{"formula": "one nitrogen atom introduced into the amorphous TaC structure", "case": "one amorphous cell, bottleneck saddle of the minimum-barrier percolation path, C 1.35 Å, Ta 2.01 Å, Ta 2.06 Å nearby, zero-point energy excluded", "xc": "r2SCAN", "remark": "not checked against measurements; a cell of the glass isn't fully settled; the settled glass's own saddles weren't calculated, which makes the barrier unsure; an unconverged hop may be higher; for H in metallic glasses such barriers are mostly above the measured ones; a learned potential made the glass", "activation energy Qp for permeation from gaseous N2 on a per-atom basis [eV]": 1.85, "diffusion activation energy ED [eV]": 3.34}
{"formula": "an extra Cl atom in amorphous W36Si14N50", "case": "in one cell, at the highest saddle of the easiest endless path, with nearby atoms N 2.33, W 2.34, N 2.48, W 2.77, W 2.88 Å away, without zero-point energy", "xc": "RPBE on rescaled r²SCAN geometries", "remark": "not checked against measurements; a cell of the glass isn't fully settled; the settled glass's own saddles weren't calculated, which makes the barrier unsure; for H in metallic glasses such barriers are mostly above the measured ones; a learned potential made the glass", "activation energy Qp for permeation from gaseous Cl2 on a per-atom basis [eV]": 3.52, "diffusion activation energy ED [eV]": 3.90}
{"formula": "one argon atom introduced into the amorphous Ti35Si22N43 structure", "case": "in one cell, at the highest saddle of the easiest endless path, with nearby atoms Ti 2.49, N 2.51, Ti 2.52, N 2.56, Si 2.56, Si 2.63, N 2.68, N 2.68, N 2.78, Ti 3.00 Å away, without zero-point energy", "xc": "r2SCAN", "remark": "not checked against measurements; for H in metallic glasses such barriers are mostly above the measured ones; a learned potential made the glass", "permeation barrier per Ar atom with respect to Ar gas [eV]": 7.53}
{"formula": "one sulfur atom introduced into the amorphous Ti37Al27C36 structure", "case": "in one cell, at the highest saddle of the easiest endless path, with nearby atoms Al 2.23, Al 2.33, Al 2.36, Ti 2.39, Ti 2.66 Å away, without zero-point energy", "xc": "r2SCAN", "remark": "not checked against measurements; for H in metallic glasses such barriers are mostly above the measured ones; a learned potential made the glass", "energy barrier to permeation per permeating atom measured from gas-phase S2 (S = 1) [eV]": 0.04}
{"formula": "one nitrogen atom introduced into the amorphous W64B20N16 structure", "case": "one amorphous cell, bottleneck saddle of the minimum-barrier percolation path, B 1.41 Å, W 2.02 Å, W 2.06 Å nearby, zero-point energy excluded", "xc": "PBEsol on rescaled r²SCAN geometries", "remark": "not checked against measurements; exchange with the host's own atoms wasn't searched, and may be easier; for H in metallic glasses such barriers are mostly above the measured ones; a learned potential made the glass", "activation energy Qp for permeation from gaseous N2 on a per-atom basis [eV]": 0.98}
{"formula": "one hydrogen atom introduced into the amorphous Ta50C25N25 structure", "case": "averaged over supercells, no ZPE correction", "xc": "PBEsol on rescaled r²SCAN geometries", "remark": "not checked against measurements; the chain of hops may not join up in DFT; a cell of the glass isn't fully settled; the settled glass's own saddles weren't calculated, which makes the barrier unsure; for H in metallic glasses such barriers are mostly above the measured ones; a learned potential made the glass", "activation energy Qp for permeation from gaseous H2 on a per-atom basis [eV]": 0.87, "diffusion activation energy ED [eV]": 1.45}
{"formula": "one oxygen atom introduced into the amorphous Ta39Al14N47 structure", "case": "averaged over supercells, no ZPE correction", "xc": "r2SCAN", "remark": "not checked against measurements; a lower path may have been missed; an unconverged hop may be higher; for H in metallic glasses such barriers are mostly above the measured ones; a learned potential made the glass", "energy barrier to permeation per permeating atom measured from gas-phase O2 (S = 1) [eV]": -2.06}
{"formula": "one helium atom introduced into the amorphous Ta4N5 structure", "case": "in one cell, at the highest saddle of the easiest endless path, with nearby atoms N 1.95, N 1.96, Ta 2.15, N 2.19, N 2.23, Ta 2.28, Ta 2.63, Ta 2.71 Å away, without zero-point energy", "xc": "r2SCAN", "remark": "not checked against measurements; a cell of the glass isn't fully settled; the settled glass's own saddles weren't calculated, which makes the barrier unsure; for H in metallic glasses such barriers are mostly above the measured ones; a learned potential made the glass", "permeation barrier per He atom with respect to He gas [eV]": 3.23, "diffusion activation energy ED [eV]": 2.35}
{"formula": "one sulfur atom introduced into the amorphous Ru50Ta50 structure", "case": "averaged over supercells, no ZPE correction", "xc": "RPBE on rescaled r²SCAN geometries", "remark": "not checked against measurements; the chain of hops may not join up in DFT; for H in metallic glasses such barriers are mostly above the measured ones; a learned potential made the glass", "energy barrier to permeation per permeating atom measured from gas-phase S2 (S = 1) [eV]": 0.67, "diffusion activation energy ED [eV]": 2.17}
{"formula": "one bromine atom introduced into the amorphous Ta36Si14N50 structure", "case": "in one cell, at the highest saddle of the easiest endless path, with nearby atoms Si 2.30, Ta 2.48, N 2.53, Ta 2.60, N 2.63, Ta 2.70, Ta 3.01 Å away, without zero-point energy", "xc": "RPBE on rescaled r²SCAN geometries", "remark": "not checked against measurements; for H in metallic glasses such barriers are mostly above the measured ones; a learned potential made the glass", "activation energy Qp for permeation from gaseous Br2 on a per-atom basis [eV]": 4.69}
{"formula": "one carbon atom introduced into the amorphous Ta50N32O18 structure", "case": "single cell, highest barrier point of the minimum-energy percolating path, neighbor list N 1.46, Ta 2.15, 2.17, 2.26, 2.27, 2.60 Å, no zero-point correction", "xc": "PBEsol on rescaled r²SCAN geometries", "remark": "not checked against measurements; for H in metallic glasses such barriers are mostly above the measured ones; a learned potential made the glass", "Ea,perm per atom (diamond reference) [eV]": 2.77}
{"formula": "an extra C atom in amorphous Ru80P20", "case": "in one cell, at the highest saddle of the easiest endless path, with nearby atoms Ru 1.90, Ru 1.91, Ru 1.95, Ru 2.37 Å away, without zero-point energy", "xc": "r2SCAN", "remark": "not checked against measurements; for H in metallic glasses such barriers are mostly above the measured ones; a learned potential made the glass", "Ea,perm per atom (diamond reference) [eV]": 1.90, "diffusion activation energy ED [eV]": 1.40}